Cu1 O1 Sb1 Y1 in P4/nmm / r²SCAN / EFG tensor eigenvalue V_zz for Sb -20.7 ×10²¹ V/m² / electric field gradient asymmetry η at the antimony nucleus 0.00 / magnitude of the Sb quadrupole coupling constant 271 MHz / maximum antimony nuclear quadrupole resonance (NQR) frequency 81.3 MHz / EFG tensor eigenvalue V_zz for O 1.08 ×10²¹ V/m² / electric field gradient asymmetry η at the oxygen nucleus 0.00
Li5MnI8 in Cmmm / r2SCAN+U+rVV10 / EFG tensor eigenvalue V_zz for Mn -0.85 ×10²¹ V/m² / electric field gradient asymmetry η at the manganese nucleus 0.11 / magnitude of the Mn quadrupole coupling constant 6.75 MHz / maximum manganese nuclear quadrupole resonance (NQR) frequency 2.02 MHz
Bi1 Lu2 O2 in I4/mmm / r²SCAN / EFG tensor eigenvalue V_zz for Lu 15.3 ×10²¹ V/m² / electric field gradient asymmetry η at the lutetium nucleus 0.00 / magnitude of the Lu quadrupole coupling constant 1294 MHz / maximum lutetium nuclear quadrupole resonance (NQR) frequency 277 MHz / EFG tensor eigenvalue V_zz for Bi -82.0 ×10²¹ V/m² / electric field gradient asymmetry η at the bismuth nucleus 0.00
Al3 Ga2 Ta2 Zn1 in P-4m2 / r²SCAN / EFG tensor eigenvalue V_zz for Ta -14.7 ×10²¹ V/m² / electric field gradient asymmetry η at the tantalum nucleus 0.36 / magnitude of the Ta quadrupole coupling constant 1124 MHz / maximum tantalum nuclear quadrupole resonance (NQR) frequency 238 MHz / EFG tensor eigenvalue V_zz for Zn -3.82 ×10²¹ V/m² / electric field gradient asymmetry η at the zinc nucleus 0.00
Mn1 Te10 Ti5 in P-1 / r2SCAN+rVV10 / EFG tensor eigenvalue V_zz for Mn -2.10 ×10²¹ V/m² / electric field gradient asymmetry η at the manganese nucleus 0.03 / magnitude of the Mn quadrupole coupling constant 16.7 MHz / maximum manganese nuclear quadrupole resonance (NQR) frequency 5.02 MHz
TeF6 in Pnma / r2SCAN+rVV10 / EFG tensor eigenvalue V_zz for Te 0.35 ×10²¹ V/m² / electric field gradient asymmetry η at the tellurium nucleus 0.11
Hf4C2N in C2/m / r²SCAN / EFG tensor eigenvalue V_zz for C 0.27 ×10²¹ V/m² / electric field gradient asymmetry η at the carbon nucleus 0.91 / EFG tensor eigenvalue V_zz for N -1.80 ×10²¹ V/m² / electric field gradient asymmetry η at the nitrogen nucleus 0.08 / magnitude of the N quadrupole coupling constant 0.891 MHz / maximum nitrogen nuclear quadrupole resonance (NQR) frequency 0.686 MHz
Ag1 Br6 Hg1 K1 in P1 / r2SCAN+rVV10 / EFG tensor eigenvalue V_zz for K -1.14 ×10²¹ V/m² / electric field gradient asymmetry η at the potassium nucleus 0.57 / magnitude of the K quadrupole coupling constant 1.66 MHz / maximum potassium nuclear quadrupole resonance (NQR) frequency 0.876 MHz / EFG tensor eigenvalue V_zz for Ag -11.9 ×10²¹ V/m² / electric field gradient asymmetry η at the silver nucleus 0.47
Ba2NiIrSi2 in P-4m2 / r2SCAN+rVV10 / EFG tensor eigenvalue V_zz for Ba -11.1 ×10²¹ V/m² / electric field gradient asymmetry η at the barium nucleus 0.04 / magnitude of the Ba quadrupole coupling constant 63.6 MHz / maximum barium nuclear quadrupole resonance (NQR) frequency 31.8 MHz / EFG tensor eigenvalue V_zz for Ni -1.77 ×10²¹ V/m² / electric field gradient asymmetry η at the nickel nucleus 0.00
ordered Mg0.2Cd0.8Se in I-4 / r2SCAN+rVV10 / EFG tensor eigenvalue V_zz for Mg 0.025 ×10²¹ V/m² / electric field gradient asymmetry η at the magnesium nucleus 0.00 / magnitude of the Mg quadrupole coupling constant 0.120 MHz / maximum magnesium nuclear quadrupole resonance (NQR) frequency 0.036 MHz / EFG tensor eigenvalue V_zz for Cd 0.52 ×10²¹ V/m² / electric field gradient asymmetry η at the cadmium nucleus 0.91
MnCr2TaO8 in Cmmm / r2SCAN+U / EFG tensor eigenvalue V_zz for Mn 0.86 ×10²¹ V/m² / electric field gradient asymmetry η at the manganese nucleus 0.83 / magnitude of the Mn quadrupole coupling constant 6.83 MHz / maximum manganese nuclear quadrupole resonance (NQR) frequency 1.86 MHz / EFG tensor eigenvalue V_zz for Cr -4.79 ×10²¹ V/m² / electric field gradient asymmetry η at the chromium nucleus 0.77
C16H13FN2O6 in P21 / r2SCAN+rVV10 / EFG tensor eigenvalue V_zz for F 28.9 ×10²¹ V/m² / electric field gradient asymmetry η at the fluorine nucleus 0.11
NbV2Ga4 in I4/mmm / r²SCAN / EFG tensor eigenvalue V_zz for Nb 6.42 ×10²¹ V/m² / electric field gradient asymmetry η at the niobium nucleus 0.00 / magnitude of the Nb quadrupole coupling constant 49.7 MHz / maximum niobium nuclear quadrupole resonance (NQR) frequency 8.28 MHz / EFG tensor eigenvalue V_zz for V -3.73 ×10²¹ V/m² / electric field gradient asymmetry η at the vanadium nucleus 0.00
Cu1 Zn2 in C2/m / r²SCAN / EFG tensor eigenvalue V_zz for Cu 0.99 ×10²¹ V/m² / electric field gradient asymmetry η at the copper nucleus 0.80 / magnitude of the Cu quadrupole coupling constant 5.28 MHz / maximum copper nuclear quadrupole resonance (NQR) frequency 2.91 MHz
Cu1 Ge2 P3 in Imm2 / r²SCAN / EFG tensor eigenvalue V_zz for Cu 3.26 ×10²¹ V/m² / electric field gradient asymmetry η at the copper nucleus 0.56 / magnitude of the Cu quadrupole coupling constant 17.3 MHz / maximum copper nuclear quadrupole resonance (NQR) frequency 9.10 MHz / EFG tensor eigenvalue V_zz for Ge -5.00 ×10²¹ V/m² / electric field gradient asymmetry η at the germanium nucleus 0.08
Pd1 Sn2 Y3 in Pnma / r²SCAN / EFG tensor eigenvalue V_zz for Pd 15.4 ×10²¹ V/m² / electric field gradient asymmetry η at the palladium nucleus 0.20 / magnitude of the Pd quadrupole coupling constant 245 MHz / maximum palladium nuclear quadrupole resonance (NQR) frequency 73.0 MHz
BaCoP in P21/c / r²SCAN / EFG tensor eigenvalue V_zz for Ba -9.61 ×10²¹ V/m² / electric field gradient asymmetry η at the barium nucleus 0.17 / magnitude of the Ba quadrupole coupling constant 54.9 MHz / maximum barium nuclear quadrupole resonance (NQR) frequency 27.6 MHz / EFG tensor eigenvalue V_zz for Co -5.88 ×10²¹ V/m² / electric field gradient asymmetry η at the cobalt nucleus 0.77
Au1 Sr2 Zn7 in P-4m2 / r²SCAN / EFG tensor eigenvalue V_zz for Sr -0.50 ×10²¹ V/m² / electric field gradient asymmetry η at the strontium nucleus 0.65 / magnitude of the Sr quadrupole coupling constant 3.69 MHz / maximum strontium nuclear quadrupole resonance (NQR) frequency 0.593 MHz
Hf3 In1 Pd4 in P4/mmm / r²SCAN / EFG tensor eigenvalue V_zz for Pd 1.58 ×10²¹ V/m² / electric field gradient asymmetry η at the palladium nucleus 0.08 / magnitude of the Pd quadrupole coupling constant 25.1 MHz / maximum palladium nuclear quadrupole resonance (NQR) frequency 7.53 MHz / EFG tensor eigenvalue V_zz for In 0.45 ×10²¹ V/m² / electric field gradient asymmetry η at the indium nucleus 0.00
Al1 Ti5 in P-62m / r²SCAN / EFG tensor eigenvalue V_zz for Al -0.47 ×10²¹ V/m² / electric field gradient asymmetry η at the aluminum nucleus 0.00 / magnitude of the Al quadrupole coupling constant 1.67 MHz / maximum aluminum nuclear quadrupole resonance (NQR) frequency 0.502 MHz
Cl1 O4 Pb1 Re1 in Pmn21 / r²SCAN / EFG tensor eigenvalue V_zz for Pb -10.7 ×10²¹ V/m² / electric field gradient asymmetry η at the lead nucleus 0.77 / EFG tensor eigenvalue V_zz for Re 15.0 ×10²¹ V/m² / electric field gradient asymmetry η at the rhenium nucleus 0.27 / magnitude of the Re quadrupole coupling constant 704 MHz / maximum rhenium nuclear quadrupole resonance (NQR) frequency 208 MHz
Sc3AlO in P63/mmc / r²SCAN / EFG tensor eigenvalue V_zz for Sc -1.88 ×10²¹ V/m² / electric field gradient asymmetry η at the scandium nucleus 0.67 / magnitude of the Sc quadrupole coupling constant 9.98 MHz / maximum scandium nuclear quadrupole resonance (NQR) frequency 2.04 MHz / EFG tensor eigenvalue V_zz for Al 0.34 ×10²¹ V/m² / electric field gradient asymmetry η at the aluminum nucleus 0.00
Ag4 Cu1 in C2/m / r²SCAN / EFG tensor eigenvalue V_zz for Cu 0.21 ×10²¹ V/m² / electric field gradient asymmetry η at the copper nucleus 0.66 / magnitude of the Cu quadrupole coupling constant 1.09 MHz / maximum copper nuclear quadrupole resonance (NQR) frequency 0.585 MHz
Ag1 S2 Sb1 in Fdd2 / r²SCAN / EFG tensor eigenvalue V_zz for Ag -4.68 ×10²¹ V/m² / electric field gradient asymmetry η at the silver nucleus 0.05 / EFG tensor eigenvalue V_zz for Sb -17.4 ×10²¹ V/m² / electric field gradient asymmetry η at the antimony nucleus 0.69 / magnitude of the Sb quadrupole coupling constant 229 MHz / maximum antimony nuclear quadrupole resonance (NQR) frequency 63.6 MHz